Simulation summary

formula, symmetry, case, functional, remark, result
interstitial Ti in organosilicate glass (SiCOH) with CH₂ making up a quarter of the inter-silicon bridges, -, "charge +2, mean over cells' lowest sites", r2SCAN, this method missed its lab check; the glass is a bond-switching model, first-neighbour distance of the Ti atom 2.18 Å
tantalum, Im3̄m, "substitutional Ti on the Ta site at the 1/2⟨111⟩ 71° mixed dislocation, Burgers vector 1/2⟨111⟩, line along ⟨111⟩, glide plane (110), one defect per 8.5 Å of line", PBEsol, -, "shortest interatomic distance to Ti at the core 2.55 Å; q_Löwdin(Ti) at the dislocation core 0.32 e; distance r from the core center, most stable site 1.3 Å; excess Voronoi volume of its most stable site in the clean dislocation core -4.4 %"